near-interface V_O, amorphous SiO₂ on 1L MoS₂, 3.5 Å into the amorphous SiO2 from interface 2, at a site bonded to 2 Si
functional: HSE06+D3(BJ)
remark: one site in one model
net spin moment (charge state +2): 0.00 μB
shortest distance across the vacancy, Si-Si (charge state +2): 4.84 Å

Si vacancy with 3 added H atoms near the HfSiO₄/Si(001) interface, 3.1 Å into the Si from interface 1, the upper (001) face of Si against HfSiO4
functional: HSE06
remark: one site in one model
net spin moment (charge state +1): 0.00 μB

interstitial O near the interface of orthorhombic Hf0.5Zr0.5O2(100) on amorphous SiO2, 1.6 Å into the orthorhombic Hf0.5Zr0.5O2 from interface 2, bonded to 2 Hf + 1 O + 1 Zr at charge +2, bonded to 1 Hf + 2 Zr at charge -2
functional: HSE06
remark: one site in one model; the defect moves or rebonds away from this site
net spin moment (charge state -1): 1 μB
length of the O atom's shortest bond, to Hf (charge state -1): 1.986 Å
intrinsic atomic orbital (IAO) charge of the O atom (charge state -1): -0.76 e
largest Hirshfeld spin of one atom, on O (charge state -1): 0.81 μB

O dangling bond (backed by two Al) with F in place of the O near the interface of amorphous Al2O3 on monolayer MoS2, 1.7 Å into the amorphous Al2O3 from interface 1
functional: HSE06+D3(BJ)
remark: one site in one model
net spin moment (charge state 0): 0.00 μB
length of the F atom's shortest bond, to Al (charge state 0): 1.766 Å
intrinsic atomic orbital (IAO) charge of the F atom (charge state 0): -0.50 e

interstitial oxygen near the interface between amorphous HfO₂ and the underlying amorphous In₂O₃, 3.0 Å into the amorphous HfO2 from interface 2, bonded to 3 Hf + 1 O at charge 0, bonded to 3 Hf at charge -2
functional: HSE06
remark: one site in one model
net spin moment (charge state -1): 1 μB
length of the O atom's shortest bond, to Hf (charge state -1): 2.126 Å
intrinsic atomic orbital (IAO) charge of the O atom (charge state -1): -0.65 e
largest Hirshfeld spin of one atom, on O (charge state -1): 0.50 μB

Cl-decorated V_O near the interface between the (100) face of orthorhombic HfO₂ and amorphous SiO₂, 0.3 Å into the orthorhombic HfO2 from interface 1
functional: HSE06
remark: one site in one model
net spin moment (charge state +2): 1 μB
length of the Cl atom's shortest bond, to Hf (charge state +2): 2.605 Å
intrinsic atomic orbital (IAO) charge of the Cl atom (charge state +2): -0.05 e
largest Hirshfeld spin of one atom, on O (charge state +2): 0.43 μB

interstitial O near the interface of SiO2 on Si0.75Ge0.25(001) strained to Si, 8.5 Å into the Si0.75Ge0.25 from interface 1, bonded to 2 Si at charge 0
functional: HSE06
remark: one site in one model
net spin moment (charge state 0): 0.00 μB
length of the O atom's shortest bond, to Si (charge state 0): 1.611 Å
intrinsic atomic orbital (IAO) charge of the O atom (charge state 0): -0.92 e

near-interface As_Ga in the Al₂O₃/As-terminated GaAs(001) system, 5.2 Å into the GaAs from interface 2, the lower As-terminated (001) face of GaAs against Al2O3, at a site bonded to 4 As
functional: HSE06
remark: one site in one model
net spin moment (charge state +2): 0.00 μB
length of the As atom's shortest bond, to As (charge state +2): 2.475 Å
intrinsic atomic orbital (IAO) charge of the As atom (charge state +2): 0.30 e

Mg_BV_N in an unsupported honeycomb BN monolayer (h-BN)
functional: HSE06
remark: such sites, shapes and spins missed their lab check
net spin moment (charge -1): 1 μB
distance from the Mg atom to its nearest neighbour, N (charge -1): 1.94 Å
Bader charge of the Mg atom (charge -1): 1.41 e

near-interfacial C_i defect in a SiO₂/Si₃N₄ stack, 1.3 Å into the amorphous SiO2 from interface 2, bonded to 1 N + 1 O + 1 Si at charge +2, bonded to 1 O + 2 Si at charge -2
functional: HSE06
remark: one site in one model
net spin moment (charge state -1): 1 μB
length of the C atom's shortest bond, to O (charge state -1): 1.355 Å
intrinsic atomic orbital (IAO) charge of the C atom (charge state -1): -0.46 e
largest Hirshfeld spin of one atom, on C (charge state -1): 0.56 μB

one NO molecule on free-standing graphene with a six-atom hole (one ring) whose 6 rim atoms are replaced by O, in its physisorption well on the way out
functional: rev-vdW-DF2 on r2SCAN+rVV10 geometries
net spin moment: 1 μB

interstitial oxygen near the interface between amorphous HfO₂ and the underlying amorphous InGaZn₄O₇, 0.1 Å into the amorphous InGaZn4O7 from interface 2, bonded to 2 O at charge +2, bonded to 1 Ga + 1 Hf + 1 Zn at charge -2
functional: HSE06
remark: one site in one model
net spin moment (charge state +2): 0.00 μB
length of the O atom's shortest bond, to O (charge state +2): 1.414 Å
intrinsic atomic orbital (IAO) charge of the O atom (charge state +2): 0.00 e

O on C's site with added H near the interface of nitrided SiO2 on the polar faces of 4H-SiC, 0.9 Å into the 4H-SiC from interface 1, the Si face, (0001), of 4H-SiC against nitrided SiO2
functional: HSE06
remark: one site in one model
net spin moment (charge state -1): 0.00 μB

V_O defect in the interface region of HfO₂ on GaN(0001), 3.0 Å into the amorphous HfO2 from interface 1, the Ga face, (0001), of GaN against HfO2, at a site bonded to 3 Hf
functional: HSE06
remark: one site in one model; the defect moves or rebonds away from this site
net spin moment (charge state +2): 0.00 μB
shortest distance across the vacancy, Hf-Hf (charge state +2): 3.24 Å

near-interface indium vacancy at the Al₂O₃/In₀.₅Ga₀.₅As(001) interface with cation termination, 3.3 Å into the In0.5Ga0.5As from interface 2, the lower cation-terminated (001) face of In0.5Ga0.5As against Al2O3, at a site bonded to 4 As
functional: HSE06
remark: one site in one model; the defect moves or rebonds away from this site
net spin moment (charge state +1): 0.00 μB
shortest distance across the vacancy, As-As (charge state +1): 2.45 Å

an Al vacancy near the interface of pseudomorphic Al0.25Ga0.75N on GaN(0001), 3.5 Å into the Al0.25Ga0.75N from interface 2, the N face, (000-1), of GaN against Al0.25Ga0.75N, at a site bonded to 4 N
functional: HSE06
remark: one site in one model; the defect moves or rebonds away from this site
net spin moment (charge state +2): 1 μB
shortest distance across the vacancy, N-N (charge state +2): 1.41 Å
largest Hirshfeld spin of one atom, on N (charge state +2): 0.42 μB